the gas-phase ion-pair formation e⁻ + BOBr → BBr⁺ + O⁻ + e⁻ was studied in ωB97M-V//ωB97X-D3(BJ) (remark: not checked against measurements), where its thermodynamic energy threshold E_thr at 0 K equals 16.53 eV.
Within r2SCAN-D4//ωB97X-D3(BJ), the reaction GaCl2(NH2)(g) + e⁻ → GaCl2⁺(g) + NH2(g) + 2e⁻ (remark: not checked against measurements) is found to have a thermodynamic energy threshold E_thr at 0 K of 11.73 eV.